Computed values

AuC2Hf4S (P-6m2, no. 187), N_C, substituted fraction x = 1/8 | OFR2 | density of states within about 0.4 eV of the Fermi level 0.425 states/eV per atom
BiSeY (P4/nmm, no. 129), S_Se, 12.5% S-doped | MS-PBEl (remark: doubtful: the k-mesh, or the interpolation on it, may be too coarse) | density of states within about 0.4 eV of the Fermi level 0.134 states/eV per atom
Ni5Sb2 (P-1), Bi substituting for Sb (10-fold site), 1 in 8 | HSE12 | density of states within about 0.4 eV of the Fermi level 0.386 states/eV per atom
Fe3Ni (Pm-3n, no. 223), Pt_Ni, 25% Pt-doped | WC | density of states within about 0.4 eV of the Fermi level 0.900 states/eV per atom | spin polarisation near the Fermi level -54.65 % | net spin moment of the cell 34.52 μB | largest spin moment on one atom 2.643 μB
CaPt8Y3 (P3m1, no. 156) | hybrid DFT (HSE06) | density of states within about 0.4 eV of the Fermi level 0.447 states/eV per atom
Au3Pt2Y3 (P31m, no. 157) | r²SCAN+SOC | density of states within about 0.4 eV of the Fermi level 0.532 states/eV per atom
HfSe3TeZr (P-3m1, no. 164), neutral V_Zr, simulation box of 36 atoms | OFR2 | density of states within about 0.4 eV of the Fermi level 0.149 states/eV per atom
Mg2Rh9Zn (P4/mmm, no. 123), Ru_Rh (site 1 of 4), substituted fraction x = 1/36 | DFT (r2SCAN) | density of states within about 0.4 eV of the Fermi level 1.063 states/eV per atom
Au2PdSn3 (R-3c, no. 167), Ga_Sn, 16.7% Ga-doped | r²SCAN+SOC | density of states within about 0.4 eV of the Fermi level 0.349 states/eV per atom
CoFe2Pt3 (P4/mmm, no. 123), Ni_Co, 25% Ni-doped | DFT (PBEsol) | density of states within about 0.4 eV of the Fermi level 0.944 states/eV per atom | spin polarisation near the Fermi level -38.73 % | net spin moment of the cell 33.5 μB | largest spin moment on one atom 2.917 μB
LaP2Rh2 (P3_221, no. 154), neutral P_Rh (site 2 of 2), simulation box of 30 atoms | HISS | density of states within about 0.4 eV of the Fermi level 0.382 states/eV per atom
AgAuMgZr (F-43m, no. 216), Nb_Zr, substituted fraction x = 1/8 | DFT (PBEsol) | density of states within about 0.4 eV of the Fermi level 0.451 states/eV per atom
Ba2CaFeO6 (Fm-3m, no. 225), neutral Ca_Ba, simulation box of 30 atoms | DFT (r2SCAN) | density of states within about 0.4 eV of the Fermi level 0.378 states/eV per atom | spin polarisation near the Fermi level -88.12 % | net spin moment of the cell 12 μB | largest spin moment on one atom 2.407 μB
Ca2PdIn (P4/mmm), neutral H interstitial, 32-atom cell | DFT (PBEsol) | density of states within about 0.4 eV of the Fermi level 0.512 states/eV per atom
MgNiSi (I4/mmm) | DFT (LDA) | density of states within about 0.4 eV of the Fermi level 0.506 states/eV per atom
InBi (P4/nmm), Al substituting for In, 1 in 16 | DFT (PBEsol) | density of states within about 0.4 eV of the Fermi level 0.357 states/eV per atom